We ran GLLB-SC on ilmenite-type MgSnO3 and found that its calculated band-gap energy is 5.3 eV. Experimentally, MgSnO3 (phase not stated) has an optical gap of 3.38 eV (film, direct allowed, spray-deposited from 1:1 Mg:Sn solution, annealed at 500 C, Tauc plot). We ran HSE06 hybrid DFT on CaBaTi2O6 [Pmm2] and found that its calculated band-gap energy is 3.5 eV.